Computed values

Within PET-OMAD-S (machine-learned potential), a (1 0 0) slab of Pd5Se4 (palladium selenide) (space group P2_1/c) (12.9 Å film) is found to have a surface energy of 1.0 J/m2.
A (11-20) slab of SrAg2Te2 (strontium silver telluride) (space group P-3m1) (6.9 Å film) was studied in HSE06, where its mean distance to the nearest neighbour equals 2.885 Å, its distance between the film's outermost nuclei equals 4.997 Å and its shortest distance between two atoms equals 2.765 Å.
Within r²SCAN, WCrO4 (space group Cmmm) (remark: not the ground state) is found to have a lattice constant a of 6.459 Å, a lattice constant b of 6.711 Å and a lattice constant c of 2.908 Å.
Within r²SCAN, ZrTa4C3 (space group P63/mmc) is found to have an energy of formation of -0.6 eV/atom.
Within r²SCAN, a (11-20)-cut slab of Mn3N (manganese nitride) (about 8 Å thick, with Re for the outermost Mn) is found to have a work function of 4.6 eV.
A neutral missing Yb atom in C15 YbFe2 (24-atom cell, Yb-rich) was studied in LAK (remark: doubtful: it includes the strain energy of another functional's geometry), where its defect formation energy equals 0.9 eV.
P substituting for N in CsC2N2I3 (space group Pmmn) (1 in 8) was studied in LDA (remark: doubtful: it includes the strain energy of another functional's geometry), where its substitution energy equals 1.9 eV.
Ga replacing Zn in B2 ScZn (space group Pm-3m) (1 in 16) was studied in r²SCAN, where its lattice constant a equals 3.332 Å, its mean distance from the doped site to its 8 nearest neighbours equals 2.891 Å and its change in volume per atom equals 0.044 %.
K2Mg2AsBi (space group P4mm) was studied in PBEsol, where its bulk modulus equals 24 GPa.
A (0 0 1) slab of BaHfSe3 (barium hafnium selenide) (space group Cmcm) (5.2 Å film) was studied in PBEsol, where its surface energy equals 0.3 J/m2.
Within PBEsol, a neutral missing Se atom (next to 3 Mg and 1 Mn) in BaMg2MnSe4 (barium magnesium manganese selenide) (space group Cmcm) (32-atom cell, from the pure elements) (remark: doubtful: it relaxed to a cell whose proportions differ from the given one's by over 8%) is found to have a defect formation energy of 3.2 eV.
Within HSE03, Sn6InGe23C6 (space group Cm) is found to have a density of states within about 0.4 eV of the Fermi level of 0.092 states/eV per atom.
The (100) surface of Ba2Si3O8 (space group P21/c) (12.4 Å film) was studied in HSEsol (remark: doubtful: it includes the strain energy of another functional's geometry), where its surface energy equals 0.7 J/m2.
Within LDA, Co replacing Ti in Ti-Au compound TiAu4 (space group C2/m) (1 in 6) is found to have a density of states within about 0.4 eV of the Fermi level of 0.611 states/eV per atom, a spin polarisation near the Fermi level of -19.67 %, a net spin moment of the cell of 2.496 μB and a largest spin moment on one atom of 1.862 μB.
A (100)-cut slab of V2WSi2 (vanadium tungsten silicide) (about 10 Å thick (on the ordered crystal's own axes), with Ta for the outermost V) was studied in rev-vdW-DF2, where its density of states within about 0.2 eV of the Fermi level equals 0.655 states/eV per atom.
Within HISS, La5PSe4(1 1 0) surface (space group I4/mmm) (9.0 Å film) is found to have a calculated band gap of 0.0 eV.
A (1 1 0) slab of indium orthoniobate (InNbO4) (space group C2/m) (11.1 Å film) was studied in HSE06, where its electron affinity equals 3.0 eV.
Mn substituting for Au in Rb2AuBi (space group Cmcm) (1 in 8) was studied in r2SCAN+rVV10, where its substitution energy equals 1.1 eV.
Sc replacing Zr in Zr-Ru-Ni-In compound ZrRuNiIn (space group F-43m) (1 in 8) was studied in MACE-MPA-0 (machine-learned potential), where its substitution energy equals -0.2 eV.
Within PBEsol, a (1 1 0) slab of V-Cr-Co compound V4CrCo (space group P4/mmm) (8.2 Å film) is found to have a work function of 4.7 eV.
Within PBE0, a neutral Pd vacancy in Pd2OCl2 (space group I41/amd) (30-atom cell) is found to have a calculated gap between filled and empty levels of 1.221 eV, a net spin moment of the cell of 2 μB and a largest spin moment on one atom of 0.510 μB.
Within HSE06, Sc6As5Se (space group C2/m) is found to have a density of states within about 0.4 eV of the Fermi level of 0.159 states/eV per atom.
Within r²SCAN, the (010) surface of Pd4AuIn (space group C2/m) (3.9 Å film) is found to have a work function of 4.9 eV.
Within r²SCAN, Zr replacing Ti (site 3 of 3) in HfTi3Al2C2 (hafnium titanium aluminum carbide) (space group P3m1) (1 in 12) is found to have a density of states within about 0.4 eV of the Fermi level of 0.351 states/eV per atom.
Within HSE12s+SOC, a (1 0 0) slab of Cs2ZnSnTe4 (cesium zinc tin telluride) (space group I-42m) (4.5 Å film) is found to have an ionization energy of 5.5 eV.
the Mg-Ti-Au compound MgTiAu4 (space group Cmmm) was studied in r²SCAN, where its calculated band gap equals 0.0 eV.
Cs2PoCl2Br4 (space group I4/mmm) was studied in WC, where its calculated widest gap near the Fermi level equals 2.781 eV and its calculated gap between filled and empty levels equals 2.781 eV.
Within r²SCAN, a (1 0 0) slab of Pt-Al compound PtAl3 (space group Pnma) (3.4 Å film) (remark: doubtful) is found to have a surface energy of 1.2 J/m2.
Neutral interstitial H in CsLiHgF6 (cesium lithium mercury fluoride) (space group P312) (27-atom cell) was studied in HSE06 (remark: doubtful: the cells may differ in a second way, such as a distortion that only some of them made, so their differences needn't come from the stated change), where its density of states within about 0.4 eV of the Fermi level equals 0.282 states/eV per atom.
Within LAK, the Cr-Ru compound CrRu5 (space group Amm2) is found to have a density of states within about 0.4 eV of the Fermi level of 0.915 states/eV per atom.
A (0 0 1) slab of PdBiTe (palladium bismuth telluride) (space group P2_13) (6.6 Å film) was studied in PET-OMAD-S (machine-learned potential), where its surface energy equals 0.5 J/m2.
Li2Ag2TiS4 (lithium silver titanium sulfide) (space group I-42m) was studied in HSE06, where its calculated widest gap near the Fermi level equals 2.488 eV and its calculated gap between filled and empty levels equals 2.488 eV.